| formula | space group | case | functional | remark | result |
|---|---|---|---|---|---|
| amorphous In-Ga-Zn-O (In:Ga:Zn = 2:2:1) | - | In atom (bonded to 6 O; to 5 O without the defect; 3.84 Å from the defect) at interstitial H (charge +1; as a hydroxyl; nearest metals Zn at 2.4 Å, Zn at 2.6 Å, In at 2.7 Å, In at 2.7 Å and In at 2.8 Å) | LAK on r²SCAN geometries | such values missed their lab check, which had only other elements; a learned potential made the glass | ¹¹⁵In quadrupolar coupling constant C_Q -268 MHz |
| 5-layer stack of BN in Ab Bc Ca Bc Ca stacking | - | site order: bottom to top, uppercase = anion | HSE06 on r²SCAN+rVV10 geometries | not checked against measurements | E_v(K) vs. top-surface vacuum level -6.396 eV; layer 1 contribution to the VBM (layers counted from the bottom) 100 %; layer 2 contribution to the VBM (layers counted from the bottom) 0.00 %; layer 3 contribution to the VBM (layers counted from the bottom) 0.00 %; layer 4 contribution to the VBM (layers counted from the bottom) 0.00 %; layer 5 contribution to the VBM (layers counted from the bottom) 0.00 % |
| a free-standing (011) film of 6 cation layers cut from polar orthorhombic (Pca21) Hf0.5Zr0.5O2 | - | polar axis c, Hf and Zr in alternate planes, bare | HSE06 on r²SCAN+rVV10 geometries | not checked against measurements; it may have no barrier to the lower form; only metastable; the k-mesh can miss a band edge | ionization potential (IP) on the positive-polarization side 6.31 eV; IP on the negative side of the polarization 7.07 eV; depth of the conduction band minimum below the vacuum level of the positive polar face 1.89 eV; P− surface electron affinity 2.64 eV; calculated band gap E_g (counting any surface states) 4.4 eV |
| gas-phase reaction Co(dmap)3 → Co(dmap)2 + dmap | - | dmap: 1-dimethylamino-2-propoxo | PBE0-D3(BJ) | a ground state's spin is unsure | Co-O bond length to the leaving ligand in the reactant 1.917 angstrom; Co-N bond length to the leaving ligand in the reactant 4.474 angstrom; Σ(Wiberg-Mayer bond orders) to the leaving ligand 0.46; relaxed force constant of the bond that breaks 169 N/m; QTAIM charge of the leaving ligand in the reactant -0.68 e; vertical electronic dissociation energy (unrelaxed fragments) 221 kJ mol⁻¹ |
| 4H-CSi | - | F-F pair (F(C)–Fᵢ), 4H polytype, charge +1, spin 1/2, on the quasi-cubic site of C, about C1 symmetry, nucleus: Si with 1 F at 1.76 Å and 3 C at 1.83 to 1.85 Å, 3.64 Å from the atom with the most spin | r²SCAN on HSE06 geometries | probably depends on the cell's size; the isotropic part lacks core polarization | Fermi-contact hyperfine coupling a for silicon-29 -36.8 MHz; axial spin-dipolar term b of the ²⁹Si A-tensor (A∥ = a_iso + 2b) -12.7 MHz |
| amorphous HfO₂ surface with an OH density of 6.7 nm⁻² | - | reaction C4H9S* → C4H8 + S* + H* at a full inhibitor layer of butanethiol (bound by BuSH + OH* → C4H9S* + H2O; 3.3 per nm²), supercell area of 1.19 nm² | transition-state theory on rev-vdW-DF2//r²SCAN+rVV10 | r2SCAN+rVV10 missed its lab check on layers' densities and losses; one patch of a glass that a learned potential made; with estimated vibrations | log10 of the net turnover frequency in s⁻¹ at 150 °C, neglecting competing reactions -9.6; log10 of the net turnover frequency in s⁻¹ at 250 °C, neglecting competing reactions -5.4; log10 of the net turnover frequency in s⁻¹ at 350 °C, neglecting competing reactions -2.5; log10 of the net turnover frequency in s⁻¹ at 450 °C, neglecting competing reactions -0.4 |
| single Br atom on freestanding graphene with one N-substituted nanopore (six-carbon ring removed, all 6 rim C atoms replaced) | - | - | r²SCAN+rVV10 | may not be converged; the atom probably desorbs more easily than it passes | zero-point correction to the barrier to pass through the sheet from where it lands 0.00 eV |
| ferroelectric LiNbO₃ | R3c | Nb-site Ru (Ru(Nb)), at the chemical-potential limit giving the lowest formation energy, Δμ(Ru) = -1.39 eV, Δμ(Nb) = -7.72 eV (elemental references) | r²SCAN with HSE06 band edges | not checked against measurements | formation energy (charge -3, Fermi level at VBM) 11.24 eV; defect formation energy at mid-gap 0.61 eV |
| Al₃Sc | Pm-3m | helium trapped by the aluminum vacancy, helium with 8 Al and 4 Sc in its coordination shell | DFT-r2SCAN | not checked against measurements | binding energy of interstitial helium to the vacancy excluding ZPE (positive for attraction) 1.70 eV; interstitial He–vacancy binding energy including zero-point energy (positive = attractive) 1.74 eV |
| Al₃CuLa | I4mm | r2SCAN-optimized geometry | PBEsol + Boltzmann transport with a constant mean free path | not checked against measurements | transverse orbital magnetoresistance ratio averaged over three axes for field times mean free path of 100 T nm 0.81 %; transverse orbital magnetoresistance ratio averaged over three axes for field times mean free path of 1000 T nm 27 %; orbital contribution to the longitudinal magnetoresistance at Bλ = 100 T nm, averaged over x, y and z 0.37 %; orbital contribution to the longitudinal magnetoresistance at Bλ = 1000 T nm, averaged over x, y and z 11 % |
| diamond cubic Si | Fd-3m | B on Si's site next to In on Si's site, charge -1, spin 1/2, about C3v symmetry | r²SCAN on HSE06 geometries | - | spin population summed over all B atoms 0.28 electrons; spin population summed over all In atoms 0.10 electrons; spin population summed over all Si atoms 0.62 electrons |
| the transition state in the aqueous cleavage of the Si-C bond of Si(OSiH3)3-CH3 (a cluster model of a low-k organosilicate) by acid hydrolysis with H3O⁺ | - | 3 further explicit waters, etchant at 1 mol/L, direct path with no adduct; at this point: Si-O forms, Si-C breaks and 3 H transfers | B3LYP-D4/C-PCM | - | Si–C distance to the leaving group 1.985 angstrom; imaginary frequency (absolute value) 340 cm-1; Si···O distance for the bond being formed 3.105 angstrom; bond angle between the attacking and departing groups 175 ° |
| RhF₂ + H → RhF + HF reaction with all species adsorbed on Rh(111) | - | - | harmonic transition-state theory on rev-vdW-DF2 | this method missed its lab check on barriers; the saddle is only one stage's, and another may be higher; DFT didn't follow the whole path | log10 of the forward rate constant in s⁻¹ at 200 °C, per site at unit coverages 4.7; log10 of the forward rate constant in s⁻¹ at 300 °C, per site at unit coverages 6.3; log10 of the forward rate constant in s⁻¹ at 400 °C, per site at unit coverages 7.4; lg(k_rev/s⁻¹) at 300 °C, site-normalised, unit coverages 7.6 |
| amorphous In-Zn oxide (In:Zn = 1:1) | - | O atom (bonded to 3 In; 3.32 Å from the defect) at interstitial H (charge +1; as a hydroxyl; nearest metals In at 2.3 Å, Zn at 2.5 Å, In at 2.6 Å, In at 2.6 Å and In at 2.9 Å) | LAK on r²SCAN geometries | such values missed their lab check; a learned potential made the glass | ¹⁷O quadrupolar coupling constant C_Q 4.44 MHz |
| Si-Si bond cleavage in Si(SiH₃)₂(OH)-SiH₃ (a cluster model of silicon) by HF in aqueous solution | - | 4 additional explicit water molecules, 1 M etchant, associative pathway, not the lowest path found | PBE0-D3(BJ)/SMD//B3LYP-D4 | this method missed its lab check | ΔG‡(25 °C, largest rise from reactants or any earlier minimum) 96.2 kJ mol⁻¹ |
| a-InGaZnO₄ (cooling rate 270 K/ps) | - | In atom (bonded to 6 O at 2.10 to 2.27 Å), sample 2, generated by quenching, no defect introduced | r²SCAN with semicore states | such values missed their lab check, which had only other elements; a learned potential made the glass | ¹¹⁵In quadrupolar coupling constant C_Q -207 MHz |
| MoBr₂ + H → MoBr + HBr reaction with all species adsorbed on Mo(110) | - | - | harmonic transition-state theory on rev-vdW-DF2 | this method missed its lab check on barriers; probably too high; only an estimate, as no saddle converged | log10 of the forward rate constant in s⁻¹ at 200 °C, per site at unit coverages -12.5; log10 of the forward rate constant in s⁻¹ at 300 °C, per site at unit coverages -7.8; log10 of the forward rate constant in s⁻¹ at 400 °C, per site at unit coverages -4.5 |
| the gas-phase reaction Al(Me-amd)(CH3)2 → Al(Me-amd)(CH3) + CH3 | - | Me-amd: N,N'-dimethylacetamidinate | ωB97M(2)//PBE0-D3(BJ) | not checked against measurements | heat of reaction, ΔH, at 298 K 362.1 kJ mol⁻¹ |
| perovskite-phase BaZrO₃ | - | (001) film at +2% biaxial strain, space group Fmmm, pseudocubic axes a ≤ b | r²SCAN+rVV10 | this method missed its lab check; r2SCAN+rVV10 missed a lab check of how strain shifts anatase's soft mode | frequency of the a-polarised soft phonon 91 cm-1; soft-mode wavenumber along b 87 cm-1; soft-mode frequency (E ∥ c) 107 cm-1; proportion of the ionic dielectric response along a arising from the soft phonon 0.73; relative weight of the soft mode in the phonon part of the permittivity (E ∥ b) 0.77; soft-mode fraction of the ionic dielectric tensor component ε_ion,cc 0.46 |
| the third transition state in the aqueous cleavage of the Si-N bond of Si(NH2)3-N(SiH3)2 (a cluster model of silicon nitride) by HF with acetic acid | - | 3 further explicit waters, etchant at 1 mol/L, its parts already together, associative path; at this point: Si-O forms | B3LYP-D4/C-PCM | - | Si–N distance to the leaving group 1.759 angstrom; imaginary frequency (absolute value) 86 cm-1; Si···O distance for the bond being formed 2.633 angstrom; bond angle between the attacking and departing groups 170 ° |
| aqueous species MoF₃(OH)(H₂O)₂⁻ | - | octahedrally coordinated, quartet spin state | ωB97M-V/SMD//B3LYP-D4 with no outer waters | - | smallest Wiberg bond order among the Mo–F bonds 0.44; largest Mo–F Wiberg bond order 0.48; Mo–OH Wiberg bond index 0.58; lowest Mo–OH2 Wiberg bond index 0.24; greatest Mo–O_w Wiberg index among the water ligands 0.26 |
| clean Ru(0001) surface | - | reaction HfI4 → HfI3* + I* at a full inhibitor layer of acetic acid (bound by AcOH → C2H3O2* + ½ H2; 7.6 per nm²), supercell area of 1.57 nm² | r²SCAN+rVV10 | not checked against measurements; from a constrained structure, not a true saddle; the inhibitors move aside, over an unknown barrier; the top may be a constrained point on the way into the layer | ΔE_TS (vs. separated reactants) 0.48 eV; ΔE_TS = E_TS(with inhibitor) − E_TS(without inhibitor), best site on each surface 6.06 eV |
| CuAu-ordered Ga₀.₅Al₀.₅As | - | Mg interstitial (Mgᵢ), alloy with an ordered atomic arrangement | r²SCAN with HSE06 band edges | a lower state may be missing; the guest may have taken a host atom's site | charge-state transition level (0/+2) referenced to the VBM 1.16 eV; charge-state transition level (0/+2) under the CBM 0.69 eV |
| β-Ga2O3 | C2/m | Na on Ga's site, octahedral Ga site, charge -2, no free-carrier scattering, 1e20 defects/cm³ | HSE06 (partly with r²SCAN force constants) + T-matrix and Boltzmann transport | the same calculation in r2SCAN missed its lab check on dopants that give free carriers | average phonon-defect relaxation rate 1/τ at 1.5 THz, mass mismatch only 0.17 ns⁻¹; average phonon-defect relaxation rate 1/τ at 2 THz, mass mismatch only 0.59 ns⁻¹; average phonon-defect relaxation rate 1/τ at 3 THz, mass mismatch only 2.5 ns⁻¹; average phonon-defect relaxation rate 1/τ at 4 THz, mass mismatch only 12 ns⁻¹; average phonon-defect relaxation rate 1/τ at 6 THz, mass mismatch only 47 ns⁻¹ |